DFT results

Calculations on a pair made of a platinum substitutional and oxygen at an interstitial site in Si (charge +1, spin 1/2, about Cs symmetry, nucleus: Si with 4 Si at 2.35 to 2.36 Å, 5.84 Å from the atom with the most spin, mean of 2 alike) with DD-PBE0 on HSE06 geometries (remark: probably depends on the cell's size; the isotropic part lacks core polarization) yield an isotropic ²⁹Si hyperfine coupling a of -7.94 MHz and an axial ²⁹Si hyperfine coupling b (A∥ = a + 2b) of -3.10 MHz.
With r²SCAN+rVV10, we obtain for the reaction Si-C + HF → Si-F + H-C of one molecule with one Si-C bond in a-SiOC (9 at.% C, H-free, Si₄₂C₁₀O₆₄ supercell) (at one 1.89 Å bond picked as typical, with the attacked Si bonded to 2 O and 2 C, and the leaving C to 4 Si at angles of 84°, 103° and 112° to the bond, at the transition state) (remark: the glass is a bond-switching model) an imaginary wavenumber with the rest of the glass held still of 343 cm-1, a distance from the attacked Si to the leaving C of 2.09 Å, a distance from the attacked Si to the molecule's F of 1.88 Å, a distance from the molecule's F to the transferred H of 1.22 Å and a distance from the leaving C to the transferred H of 1.25 Å.
Calculations on h-BN-like GaN with 16.7% Sc substitution on the cation sublattice, layers constrained to be planar (fully relaxed, single Ga₄₀Sc₈N₄₈ SQS) with r²SCAN+rVV10 (remark: not checked against measurements) yield an energy relative to the wurtzite phase of 335.9 meV per formula unit.
Calculations on the reaction Rh(EtCp)* → Rh(cyclo[C(CHCH3)CHCHCHCH])* + H* on Rh(111) precovered with 4.0 N per nm² (surface cell area 1.01 nm²) with harmonic transition-state theory on RPBE//rev-vdW-DF2 yield a log10 of the forward rate constant in s⁻¹ (200 °C) of -1.1, a log10 of the forward rate constant in s⁻¹ (300 °C) of 1.3, a log10 of the forward rate constant in s⁻¹ (400 °C) of 2.9 and a log10 of the backward rate constant in s⁻¹ (300 °C, per site at unit coverages) of 8.2.
With PBE0-D3(BJ)/SMD//B3LYP-D4, we obtain for aqueous-phase H₃PO₄-mediated hydrolysis of the Si–N linkage in hydrogen-rich nitride or polysilazane modeled as the SiH₃-NHSiH₃ cluster (3 added explicit waters, c(etchant) = 1 mol/L, along the associative path) (remark: this method missed its lab check; the change with temperature is unreliable; ωB97M-V's Si-N barriers are far below those from measured etch rates) a log10 of the Eyring rate per bond in s⁻¹ (80 °C, 1 mol/L of etchant) of 3.7 and a log10 of the Eyring rate per bond in s⁻¹ (160 °C, 1 mol/L of etchant) of 3.7.
With r²SCAN+rVV10, we obtain for the reaction Si-O + HF → Si-F + H-O of one molecule with one Si-O bond in OSG (SiCOH) with one methyl group per Si atom (modeled as Si₂₂C₂₂O₃₃H₆₆) (initial state with the molecule adjacent, one site selected for a low TS, site geometry: d(Si–O) = 1.63 Å, ∠Si–O–Si = 132°, neighbors: 3 O + 1 C (attacked Si), 2 Si (leaving O)) (remark: the glass is a bond-switching model) a Bader charge of the attacked Si of 3.15 e, a Bader charge of the leaving O of -1.63 e, a Bader charge of the molecule's F of -0.80 e and a Bader charge of the transferred H of 0.76 e.
With r²SCAN+rVV10//rev-vdW-DF2, we obtain for the reaction CH2CCHC(CH2)O* → CH2CCHCCH2* + O* on Mo(111) (remark: not checked against measurements) a reaction energy (each species adsorbed separately) of -0.54 eV.
Calculations on a nitrogen substitutional in Ge (N↑ − N↓ equivalent to 1 μB at q = 0 and 0 μB at q = -1, higher-lying local minimum at q = 0) with HISS (remark: such barriers missed their lab check, and real ones can be far lower) yield a Marcus capture barrier (electron capture at charge 0) of 0.01 eV and a Marcus capture barrier (hole capture at charge -1) of 0.03 eV.
Calculations on an O atom (bonded to 1 In, 1 Ga and 1 Zn at 1.91 to 2.02 Å) in amorphous 1:3:2 indium-gallium-zinc oxide (pristine, quenched model 1) with HSE06 on r²SCAN geometries (remark: such values missed their lab check; a learned potential made the glass) yield a quadrupole coupling C_Q of ¹⁷O of 5.30 MHz.
With r²SCAN-D4/SMD//B3LYP-D4, we obtain for the aqueous cleavage of the Ge-O bond of GeH2(SiH3)-OH (a cluster model of SiGe) by H3PO4 (3 further explicit waters, etchant at 1 mol/L, associative path) (remark: this method missed its lab check) a Gibbs energy barrier at 25 °C (largest rise from the reactants or any minimum reached first) of 42.0 kJ/mol and a log10 of the Eyring rate per bond in s⁻¹ (25 °C, 1 mol/L of etchant) of 5.4.
With r2SCAN meta-GGA, we obtain for a phosphorus-for-oxygen substitution in MgO (spin-polarized, total moment 0 μB at charge state +5 and 1 μB at charge state +4) (remark: it has rearranged away from the named sites; one charge is never the lowest (negative U); an unsure charge correction; such values missed their lab check) a relaxation energy (charge +5, from the geometry of charge +4) of 2.82 eV and a relaxation energy (charge +4, from the geometry of charge +5) of 2.14 eV.
Calculations on Al(C₂H₅)₂Br(ads) → Al(C₂H₅)₂(ads) + Br(ads) on Al₃Sc(111) with mixed Al/Sc termination with harmonic transition-state theory on r²SCAN+rVV10//rev-vdW-DF2 (remark: the same calculation in rev-vdW-DF2 missed its lab check on barriers; an earlier saddle may be higher; no saddle was found on the path) yield a log10 of the forward rate constant in s⁻¹ (200 °C) of 13.0, a log10 of the forward rate constant in s⁻¹ (300 °C) of 13.1, a log10 of the forward rate constant in s⁻¹ (400 °C) of 13.1, a log10 of the backward rate constant in s⁻¹ (300 °C, per site at unit coverages) of 11.5 and a log10 of the reaction probability per collision from the gas (300 °C) of 0.0.
Calculations on the gas-phase dissociative ionization e⁻ + InH3(SMe2) → InH3 + Me2S⁺ + 2 e⁻ with CCSD(T)//ωB97X-D3(BJ) (remark: not checked against measurements) yield a thermochemical threshold energy at 0 K of 9.31 eV.
With DFT (PBEsol), we obtain for Si solute substituting for W at the 71° mixed dislocation with Burgers vector 1/2⟨111⟩ in W [Im-3m] (Burgers vector b = 1/2⟨111⟩, ξ = ⟨111⟩, glide on (110), linear defect density of 1 per 8.2 Å) (remark: the same calculation in r2SCAN missed its lab check) a binding energy to the dislocation (positive if they attract) of 1.38 eV.
With DFT (PBEsol), we obtain for a freestanding 1.2 nm (110) film of CoAl [Pm-3m] (slab of 6 atomic layers, ordered H adlayer (8.9 atoms/nm²) on the top surface, 300 K, transport along [1-10]) (remark: not checked against measurements) a ballistic conductance per width (Fermi level shifted by -0.2 eV) of 7.35 G₀/nm, a ballistic conductance per width (Fermi level shifted by -0.1 eV) of 7.17 G₀/nm, a ballistic conductance per width (Fermi level shifted by +0.1 eV) of 6.21 G₀/nm and a ballistic conductance per width (Fermi level shifted by +0.2 eV) of 6.21 G₀/nm.
Calculations on a free-standing (-111) slab of monoclinic (P21/c) ZrO₂ with 6 cation layers (no surface passivation, Al incorporated on Zr sites of the uppermost cation layer, 2 per 44 Å² cell along with 1 oxygen vacancy) with LDA on r²SCAN+rVV10 geometries (remark: the same calculation in r2SCAN+rVV10 missed its lab check; the doped film is only metastable with the dopants in the middle) yield a segregation energy from the film's middle (negative if favorable) of -0.596 eV per Al.
With r2SCAN meta-GGA, we obtain for hexagonal VB₂ (r2SCAN-optimized geometry) a product ρλ of resistivity and mean free path (constant mean free path, along a) of 7.98 ×10⁻¹⁶ Ω m², a product ρλ of resistivity and mean free path (constant mean free path, along c) of 6.17 ×10⁻¹⁶ Ω m² and a product ρλ of resistivity and mean free path (constant mean free path, from the conductivity's mean over directions) of 7.27 ×10⁻¹⁶ Ω m².
Calculations on gaseous RuH(CO)2 (name: dicarbonylhydridoruthenium) with PBE0-D3(BJ)//ωB97X-D3(BJ) (remark: not checked against measurements) yield a vertical ionization energy of 8.23 eV, an adiabatic ionization energy of 7.43 eV, a vertical electron affinity of 1.10 eV, an adiabatic electron affinity of 1.67 eV and an anion vertical detachment energy of 2.09 eV.
Calculations on an adsorbed layer of CN on Al-terminated Al₃Ta(110) (surface cell area 1.4 nm²) with rev-vdW-DF2 (remark: the surface itself rearranges) yield a work function (4.3 per nm²) of 4.65 eV and a work function (5.7 per nm²) of 4.83 eV.
Calculations on a Cl atom (bonded to Mo, and to Ir of the surface; Cl-Mo 2.72 Å, Cl-surface Ir 2.38 Å) of intact adsorbed MoO2Cl2 on bare Ir(111) (coverage 0.98 per nm²) with RPBE ΔSCF on r²SCAN+rVV10 geometries (remark: its lab check passed, but had no case like this; partly dissociated, with a bond stretched by over 18%; at best metastable, as a reacted form is lower) yield a core-level Cl 2p3/2 binding energy (from the Fermi level, calibrated to one measured line) of 197.74 eV.
Calculations on a rhodium-for-carbon substitution in beta-SiC with DD-RSH-CAM (remark: a less sure level; less sure for a partly filled d or f shell) yield a transition level above valence band (+1/0) of 2.39 eV and a transition level below conduction band (+1/0) of 0.06 eV.
With LAK, we obtain for ScNiB4 [Pbam] (r2SCAN structure, axes c < a < b) a product ρλ of resistivity and mean free path (constant mean free path, along a) of 18.3 ×10⁻¹⁶ Ω m², a product ρλ of resistivity and mean free path (constant mean free path, along b) of 30.2 ×10⁻¹⁶ Ω m², a product ρλ of resistivity and mean free path (constant mean free path, along c) of 11.1 ×10⁻¹⁶ Ω m² and a product ρλ of resistivity and mean free path (constant mean free path, from the conductivity's mean over directions) of 16.8 ×10⁻¹⁶ Ω m².
With one-shot HSE06 on r²SCAN+rVV10 orbitals and geometries, we obtain for a Pbcn ZrO₂ (110) slab in vacuum (4 cation layers) (H₂O adsorbed on both surfaces at 2 per 39 Å² each, indexed to lattice parameters 5.0, 5.6 and 5.2 Å) (remark: not checked against measurements) an energy of the crystal that it was cut from relative to the bulk monoclinic (P21/c) phase of 108.6 meV per cation.
Calculations on an O vacancy (charge +1; the missing O was bonded to 1 Ga and 2 Zn; nearest metals Ga at 1.9 Å, Zn at 2.2 Å, Zn at 2.3 Å, Zn at 3.3 Å and Zn at 3.4 Å) in gallium zinc oxide (amorphous, 1 Ga per 2 Zn) with HSE06 on r²SCAN geometries (remark: not checked against measurements; a learned potential made the glass; this form is never the stable one in HSE06) yield a standard deviation of the whole ESR pattern from In, Ga and H hyperfine splittings of 56.6 mT, a standard deviation of the whole ESR pattern from In, Ga and H hyperfine splittings (without the nucleus that adds most) of 1.8 mT and a participation ratio of the spin (as a share of a cell of about 160 atoms) of 0.038.